First-principles data

Crystal	Symmetry	System	Functional	Enthalpy of formation [eV/atom]	observed
BiRb2SbTe4	#166	-	r2SCAN+rVV10	-0.67	-
Co2HfSi	P63/mmc	-	r2SCAN	-0.50	-
Be3Zn22S24	#1	-	r2SCAN	-0.94	-
Ti3Pr2O9	#74	-	r2SCAN	-3.49	-
InSnNb2S4	P-3m1	no spin	r2SCAN+rVV10	-0.99	-
NiNaSi2O6	#15	-	r2SCAN	-2.36	-
Be21Zn6GeTe28	#146	-	r2SCAN	-0.43	-
ZnBe8Cu3	#160	-	r2SCAN	-0.13	-
InV4B4	#71	-	r2SCAN	-0.74	-
FeYGe2	#11	spin-unpolarized	r2SCAN	-0.43	-
Ni5Ge3	#15	-	r2SCAN	-0.27	-
Ca2N	Fd-3m	-	r2SCAN+rVV10	-0.92	-
MoBaF6	#2	-	r2SCAN	-3.34	-
ZrRu2Ge	#225	-	r2SCAN+rVV10	-0.68	-
TeSe2	#164	-	rev-vdW-DF2	-0.02	-
ordered Sn0.1Si0.9	#82	-	r2SCAN+rVV10	0.04	-
Sn2KRbO3	#166	-	r2SCAN+rVV10	-1.62	-
Y2La3BaSb2Te4	#123	-	r2SCAN+rVV10	-1.65	-
P2O3	P21/c	-	r2SCAN	-1.62	P4O6 (P21/m): formation enthalpy -1640.1 kJ/mol (298 K)
HfZn2K2SeS4	#15	-	r2SCAN	-1.37	-
TaRuSi	Pnma	-	r2SCAN	-0.70	-
Sn2SrAs2	#166	-	r2SCAN+rVV10	-0.66	-
AlMoSi	#43	-	BEEF-vdW	-0.39	-
Cd8Ni9Mn4	#83	-	r2SCAN	-0.02	-